{"compound": "polar orthorhombic (Pca21) HfO2 with Sc on 6.25% of the cation sites and compensating vacancies on 1.56% of the O sites", "system": "(111) film at -3% biaxial strain, one quasi-random Hf30Sc2O63 cell, lowest unconstrained path found for polarization reversal in 32 formula units", "method": "HSE06 on r²SCAN+rVV10 geometries", "remark": "not checked against measurements; the path passes a structure below both polar states", "polarization reversal barrier [meV per formula unit]": 14.1}
{"compound": "cubic MgZn3Se4", "space_group": "P-43m", "system": "substitutional Ge on the Zn site, atomically ordered alloy", "method": "r²SCAN with HSE06 band edges", "remark": "the host's gap may be too narrow", "(1+/2+) double donor level above the valence band [eV]": 1.05, "(1+/2+) double donor level below the conduction band [eV]": 1.59, "(0/1+) donor level above the valence band [eV]": 1.35, "(0/1+) donor level below the conduction band [eV]": 1.29}
{"compound": "formation of RuH(CH3O)Cl2(CO)2 from RuCl2(CO)2 and CH3OH by gas-phase oxidative addition", "method": "r²SCAN-D4//ωB97X-D3(BJ)", "remark": "the same calculation in ωB97M-V missed its lab check on transition metals' reaction enthalpies", "heat of reaction ΔH at 298 K [kJ mol⁻¹]": 70.9}
{"compound": "m-ZrO2", "system": "substitutional C on the O site paired with substitutional Mg on the Zr site, charge -1, spin 1/2, on the O site with 3 Zr at a mean 2.09 Å, about C1 symmetry, nucleus: O with 3 Zr at 2.04 to 2.13 Å, 2.81 Å from the atom with the most spin", "method": "r²SCAN on HSE06 geometries", "remark": "this charge is never the stable one; in a test radical the isotropic part was over 25% off the all-electron value", "Fermi contact hyperfine coupling a_iso of ¹⁷O [MHz]": -4.61, "anisotropic ¹⁷O hyperfine coupling constant b (A∥ = a + 2b) [MHz]": -1.49}
{"compound": "solid Fe(C17H29)(C7H19Si2) (C17H29 has SMILES CC(C)(C)c1cc(C(C)(C)C)[c-](C(C)(C)C)c1, C7H19Si2 has SMILES C[Si](C)(C)[CH-][Si](C)(C)C)", "system": "crystal of discrete molecules packed in P21/c, 4 f.u. in the primitive cell", "method": "rev-vdW-DF2", "dens. [g cm⁻³]": 1.127, "unique-axis lattice constant [Å]": 14.642}
{"compound": "gas-phase reaction between IrH(CO)4 and SiF2 yielding the insertion product Ir(SiHF2)(CO)4", "method": "ωB97X-D3(BJ)", "r(Ir···H) in the product (cleaved bond) [Å]": 3.32, "Mayer bond index for the cleaved Ir-H bond in the product": 0.02, "length of the new iridium–silicon bond in the reaction product [Å]": 2.39, "Mayer bond order of the product's new iridium–silicon bond": 0.80, "length of the new silicon–hydrogen bond in the reaction product [Å]": 1.48, "Mayer bond order of the product's new silicon–hydrogen bond": 0.93}
{"compound": "wurtzite AlN", "space_group": "P63mc", "system": "Ga on Al's site next to a vacancy of Al, charge -2, spin 1/2, about Cs symmetry", "method": "HSE06", "total spin-up minus spin-down population of the Al atoms [electrons]": 0.00, "total spin-up minus spin-down population of the Ga atoms [electrons]": 0.00, "total spin-up minus spin-down population of the N atoms [electrons]": 1.00}
{"compound": "amorphous mixed oxide of indium, gallium and zinc in the atomic proportions 5:1:6", "system": "Zn atom (bonded to 4 O; 3.29 Å from the defect) at an O vacancy holding one H (charge +1; as H on metal; the missing O was bonded to 3 In and 1 Zn; nearest metals Zn at 2.0 Å, In at 2.3 Å, In at 2.4 Å, In at 2.8 Å and In at 2.8 Å)", "method": "HSE06 on r²SCAN geometries", "remark": "such values missed their lab check; a learned potential made the glass", "⁶⁷Zn C_Q [MHz]": 20.6}
{"compound": "the gas-phase dissociation NbF4(OtBu) → NbF4 + OtBu", "method": "ωB97M-V//ωB97X-D3(BJ)", "remark": "not checked against measurements", "bond dissociation energy (BDE) at 0 K [eV]": 4.03}
{"compound": "MgO", "space_group": "Fm-3m", "system": "B on Mg's site next to Sc on Mg's site, charge 0, C1 symmetry, local vibrational mode: the highest of 2", "method": "PBEsol at r²SCAN's lattice", "remark": "its lab check passed, but had no case like this", "harmonic wavenumber [cm-1]": 841}
{"compound": "amorphous SiOₓ with x = 1.5 (modelled as Si44O66)", "system": "one He atom, at one cell's lowest site, centred 3.04 Å from the nearest atom of the undisturbed glass, closest contact He to O 3.04 Å, at rest", "method": "r²SCAN+rVV10", "remark": "the glass is a bond-switching model", "net charge on the He atom by Bader partitioning [e]": -0.01, "largest shift in position of a host atom [Å]": 0.01, "energy cost of deforming the glass [eV]": 0.00}
{"compound": "Si(100)-(2×1)-H phase with all dimers doubly occupied as H–Si–Si–H", "system": "band of the antisymmetric C-H stretch of CH3 bonded to C (12 modes per cell) at the reacting site after the step Si-H* + Mo(NtBu)2(NMe2)2 → Si-Mo(NtBu)2(NMe2)* + HNMe2, slab model with a cell area of 1.2 nm²", "method": "PBEsol", "remark": "not checked against measurements; the product may have lower forms", "IR intensity per cell with the field normal to the surface [km/mol]": 24}